Calculated properties

compound; symmetry; method; result
MgNiO2; R-3m; r2SCAN+U; "closest Mg–O contact distance 2.09 Å; closest Ni–O contact distance 2.10 Å"
Ba2Nb6O15(TeO3)2; C2/m; DFT-r2SCAN; "closest Nb–O contact distance 1.84 Å; closest Te–O contact distance 1.88 Å; closest Ba–O contact distance 2.80 Å"
K3Mn2F7; I4/mmm, #139; r2SCAN+U; "closest Mn–F contact distance 2.09 Å; closest K–F contact distance 2.57 Å"
Ba4Ta2O9; P63/m; DFT-r2SCAN; "closest Ta–O contact distance 1.89 Å; closest Ba–O contact distance 2.63 Å"
Ba3AlO5; I4/mcm; DFT-r2SCAN; "closest Al–O contact distance 1.77 Å; closest Ba–O contact distance 2.64 Å"
Pt2SnSe6; C2/m, #12; r2SCAN+rVV10; "closest Pt–Se contact distance 2.50 Å; closest Sn–Se contact distance 2.69 Å"
CuAlP2Se6; R3, #146; r2SCAN+rVV10; "closest P–Se contact distance 2.19 Å; shortest P–P distance 2.21 Å; closest Cu–Se contact distance 2.33 Å; closest Al–Se contact distance 2.53 Å"
Cs2Mo3O10; C2/c, #15; DFT-r2SCAN; "closest Mo–O contact distance 1.71 Å; closest Cs–O contact distance 3.10 Å"
Ag2CdSnSe4; I-42m; r2SCAN+rVV10; "closest Sn–Se contact distance 2.56 Å; closest Ag–Se contact distance 2.62 Å; closest Cd–Se contact distance 2.66 Å"
Ca2TiSnSi2O10; P-1, #2; DFT-r2SCAN; "closest Si–O contact distance 1.63 Å; closest Ti–O contact distance 1.85 Å; closest Sn–O contact distance 1.97 Å; closest Ca–O contact distance 2.25 Å"
aluminum antimonide; F-43m, #216; r2SCAN+rVV10; closest Al–Sb contact distance 2.67 Å
BaAgF4; I4/mcm, #140; DFT-r2SCAN; "closest Ag–F contact distance 2.09 Å; closest Ba–F contact distance 2.66 Å"
La3NbO7; Cmcm, #63; DFT-r2SCAN; "closest Nb–O contact distance 1.99 Å; closest La–O contact distance 2.34 Å"
ordered Ba0.75Sr0.25O; Pm-3m, #221; DFT-r2SCAN; "closest Ba–O contact distance 2.73 Å; closest Sr–O contact distance 2.73 Å"
Te2SeO7; Pmn21, #31; r2SCAN+rVV10; "closest Se–O contact distance 1.63 Å; closest Te–O contact distance 1.90 Å"
Sr6P3N; R-3; r2SCAN+rVV10; "closest Sr–N contact distance 2.61 Å; closest Sr–P contact distance 3.00 Å"